Calculated properties

Formula & Symmetry & Method & Result \\
\hline
monoclinic LuZn3Hf3F21 & C2/c & r2SCAN meta-GGA & electronic permittivity 2.06; lowest optical vibration at Γ -26 cm⁻¹; highest vibration at Γ, with the longitudinal shift 657 cm⁻¹ \\
triclinic Ca2ScNbSi2O10 & P-1 & PBE0 & electronic permittivity 3.39; lowest optical vibration at Γ 100 cm⁻¹; highest vibration at Γ, with the longitudinal shift 1027 cm⁻¹ \\
Zn16Zr15TiN32 & Pm & r2SCAN meta-GGA & electronic permittivity 6.71; lowest optical vibration at Γ 67 cm⁻¹; highest vibration at Γ, with the longitudinal shift 759 cm⁻¹; mean frequency of the polar vibrations 403 cm⁻¹ \\
MgSiN2 & Pna21 & r2SCAN meta-GGA & electronic permittivity 4.06; lowest optical vibration at Γ 141 cm⁻¹; highest vibration at Γ, with the longitudinal shift 1046 cm⁻¹ \\
triclinic V2Mo2O11 & P1 & r²SCANh & electronic permittivity 4.98; lowest optical vibration at Γ 36 cm⁻¹; highest vibration at Γ, with the longitudinal shift 1103 cm⁻¹; largest principal Born charge of Mo 10.15 e; largest principal refractive index 2.46 \\
Cs2Rb3KTa2O8 & R3 & PBE0 & electronic permittivity 2.46; lowest optical vibration at Γ 16 cm⁻¹; highest vibration at Γ, with the longitudinal shift 853 cm⁻¹ \\
orthorhombic BaWON2 & Pna2_1 & r²SCANh & electronic permittivity 6.57; lowest optical vibration at Γ 91 cm⁻¹; highest vibration at Γ, with the longitudinal shift 1040 cm⁻¹ \\
rhombohedral CaCo3Ti4O12 & R3 & HSE06, on the structure from r²SCAN+U & electronic permittivity 5.55 \\
orthorhombic Zr2TiN4 & Pnma & HSE06 hybrid DFT & electronic permittivity 9.53; lowest optical vibration at Γ -93 cm⁻¹; highest vibration at Γ, with the longitudinal shift 840 cm⁻¹ \\
delafossite CuFeO2 & R-3m & HSE06, on the structure from r²SCAN+U & electronic permittivity 6.23 \\
tetragonal ZnTa2O6 & P4_22_12 & r²SCANh & electronic permittivity 4.75; lowest optical vibration at Γ 38 cm⁻¹; highest vibration at Γ, with the longitudinal shift 946 cm⁻¹ \\
triclinic Cd2ZnAlSi2As5Se & P1 & HSEsol & electronic permittivity 9.09; lowest optical vibration at Γ 50 cm⁻¹; highest vibration at Γ, with the longitudinal shift 435 cm⁻¹ \\